| formula | case | theory | remark | result |
|---|---|---|---|---|
| hydrogen-terminated AlN(000-1) surface | reaction Mg(C5H5)2(g) + H* → MgC5H5* + C5H6(g) (exchange with a surface group; the molecule's C atom bonds to the surface group's H atom, and the rest of the molecule stays on the surface) at a surface N atom, H on 3 of every 4 surface atoms, 1.00 nm² slab cell | HSE06-D3(BJ)//r²SCAN+rVV10 | not checked against measurements; crowded by its periodic images | Ea (relative to an intermediate) 1.57 eV; ΔETS with reactants at infinite separation as reference 0.26 eV; backward barrier from an intermediate 0.74 eV |
| gas-phase dissociative electron attachment e⁻ + TeMe(NHMe) → TeMe + NHMe⁻ | - | r²SCAN-D4//ωB97X-D3(BJ) | not checked against measurements | thermochemical reaction threshold ΔE(0 K) 1.48 eV |
| reaction Rh(C2H4)2Cp(g) + 49/2 H2O2(g) → Rh(s) + 9 CO2(g) + 31 H2O(g) | - | r²SCAN+rVV10//rev-vdW-DF2 | this method missed its lab check, putting depositions too far uphill | ΔE_elec of reaction -79.54 eV; Gibbs reaction energy at 200 °C, all gases at 1 bar each -89.24 eV; Gibbs reaction energy at 300 °C, all gases at 1 bar each -91.17 eV; Gibbs reaction energy at 400 °C, all gases at 1 bar each -93.04 eV |
| intermediate in the aqueous cleavage of the Ge-O bond of GeH3-OH by H3PO4 | 3 further explicit waters, etchant at 1 mol/L, associative path; at this point: adduct | ωB97M-V/SMD//B3LYP-D4 | - | WBI of the Ge–O bond to the leaving group 0.27; IAO charge on the central Ge atom 0.80 e; IAO charge q(O) of the leaving atom -0.70 e |